When a single Cu adatom on 3% biaxially tensile-strained W(110) is calculated with RPBE (remark: not checked against measurements), the minimum activation energy for surface diffusion by hopping is 0.276 eV.
When a lone Cu adatom on the Sb-alloyed Co(0001) surface, with Sb in 25% of top-layer sites is calculated with RPBE (remark: not checked against measurements; the added element's arrangement is assumed), the minimum activation energy for surface diffusion by hopping is 0.301 eV and the adatom–surface atom exchange barrier, E_ex is 0.793 eV.